Calculations on double perovskite strontium aluminum niobate with LDA yield a calculated electronic band gap of 3.00 eV. With LC-ωPBE, we obtain for Sc3GaN4 (space group C2/m) a calculated electronic band gap of 6.50 eV. In experiments on Mg0.5Zn0.5O (alloy), the band gap is 4.5 eV (film). With HSE, we obtain for MgZnO2 (space group I41/amd) (-2.25% biaxial strain in the (001) plane) a calculated electronic band gap of 3.59 eV. With DD-r2SCANH, we obtain for Pb4GeSe3Te2 (space group R3m) (keeping the Pb4SnSe3Te2 lattice) (remark: doubtful: the cells may differ in a second way, such as a distortion that only some of them made, so their differences needn't come from the stated change) a calculated electronic band gap of 1.00 eV. Calculations on Rb2InBiI6 (space group R-3) (-3.6% biaxial strain in the (11-20) plane) with HISS+SOC (remark: doubtful: the gap is so narrow that the bands may be crossed or inverted) yield a calculated electronic band gap of 0.08 eV. With HSE, we obtain for Cu2SiO3 (space group Imm2) (remark: doubtful) a calculated electronic band gap of 1.05 eV. Calculations on ScRhFeCd (space group I-4m2) with HSE (remark: doubtful: it relaxed to a cell whose proportions differ from the given one's by over 8%) yield a calculated electronic band gap of 0.00 eV. Calculations on Mg3Mo2WRh6 (space group Cmmm) with GGA-PBEsol yield a calculated electronic band gap of 0.00 eV. With PBEsol+DMFT, we obtain for Co3NiF4Br4 (space group Cm) a calculated electronic band gap of 4.64 eV. With HSE, we obtain for AuNiTe2 (space group R-3m) (keeping the AgNiTe2 lattice) a calculated electronic band gap of 0.00 eV. Calculations on In2AlAs2Sb (space group Cm) with HSE yield a calculated electronic band gap of 0.78 eV. With HSE, we obtain for Sn3Ge5 (space group P-4m2) a calculated electronic band gap of 0.00 eV. With rVV10, we obtain for SnSi3O8 (space group Cmmm) a calculated electronic band gap of 2.80 eV. With HSE, we obtain for YPt2Cu (space group I4/mmm) a calculated electronic band gap of 0.00 eV. With HSE, we obtain for ScZrTaO6 (space group P42nm) a calculated electronic band gap of 4.96 eV. Calculations on In2B4As3Sb3 (space group P3m1) with LDA yield a calculated electronic band gap of 0.00 eV. Calculations on SbRh3 (space group Pm-3m) with sX-LDA yield a calculated electronic band gap of 0.00 eV. With AM05, we obtain for SrNiP (space group P-6m2) (keeping the SrPtP lattice) a calculated electronic band gap of 0.00 eV. With GGA-PBEsol, we obtain for AgAuCdGeTe4 (space group I-4) a calculated electronic band gap of 0.00 eV. Calculations on Fe2Ni3Pt (space group P4/mmm) with HSEsol (remark: doubtful: it relaxed to a cell whose proportions differ from the given one's by over 8%) yield a calculated electronic band gap of 0.00 eV. With SCAN, we obtain for Ca2AsPS6 (space group R3) a calculated electronic band gap of 2.75 eV. Calculations on Sr2HfZrO6 (space group Pm) with r2SCANh yield a calculated electronic band gap of 4.97 eV. With HSE, we obtain for Ca4ZnO5 (space group I4) a calculated electronic band gap of 4.87 eV. With HISS+SOC, we obtain for AgCuAl2 (space group I-4m2) (keeping the AgCuZn2 lattice) a calculated electronic band gap of 0.00 eV. With PBEsol0, we obtain for CdHgZnSe3 (space group Pmm2) (keeping the CdHgZnS3 lattice) a calculated electronic band gap of 1.85 eV. Calculations on Ti3Zn2Si (space group P4/mmm) with HSEsol yield a calculated electronic band gap of 0.00 eV. Calculations on InGaAl3N5 (space group R3m) ((0001) in-plane biaxial strain of -1.5%) with HSE yield a calculated electronic band gap of 2.36 eV. Calculations on KLi2F3 (space group Immm) ((010) in-plane biaxial strain of +1.6%) with evGW0@PBEsol yield a calculated electronic band gap of 11.58 eV. With HSE06+D3(BJ), we obtain for TeSe2 (space group C2) ((010) in-plane biaxial strain of -2.25%) a calculated electronic band gap of 1.10 eV. With HISS, we obtain for AlSn3C3N (space group Pm) a calculated electronic band gap of 2.53 eV. With PBEsol+D3, we obtain for CdZn2S3 (space group Cc) a calculated electronic band gap of 1.53 eV. Calculations on MgPb3Se3Te (space group R3m) (on the lattice of CdPb3Se3Te) with HSE yield a calculated electronic band gap of 1.72 eV.